Computed values

[r²SCAN] rhombohedral Tl3SbSe3 (space group No. 160): optical dielectric constant calculated with r2SCAN = 10.96
[r²SCAN] cubic barium lutetium niobium oxide Ba2LuNbO6 (space group No. 225): optical dielectric constant calculated with r2SCAN = 4.54
[r²SCAN] sulvanite-type Cu3TaSe4: optical dielectric constant calculated with r2SCAN = 6.80
[r²SCAN] tetragonal silver aluminum chloride AgAlCl4 (space group No. 82): optical dielectric constant calculated with r2SCAN = 2.79
[r²SCAN] monoclinic KSbSe2 (space group No. 15): optical dielectric constant calculated with r2SCAN = 6.25
[r²SCAN] tetragonal Tl2TeBr6 (space group No. 87): optical dielectric constant calculated with r2SCAN = 5.13
[r²SCAN] rhombohedral Ca2TiGeO6 (space group No. 148): optical dielectric constant calculated with r2SCAN = 4.67
[r²SCAN] BeSn(BO3)2 (space group R-3): optical dielectric constant calculated with r2SCAN = 3.51